F interstitial at the CoSi2(111)/3C-SiC(111) coincidence interface with both sides Si-terminated, one solute atom per 1.10 nm², matched at 9:13 surface cells, rotated by 13.9°, SiC strained by 1.5% and 1.5%
functional: PBEsol
remark: not checked against measurements; an idealized interface, with no sites tried inside the SiC
segregation energy from its most stable form, which pushes one Co off its site into an interstice, in bulk CoSi2 (negative if bound) (most stable site): -1.51 eV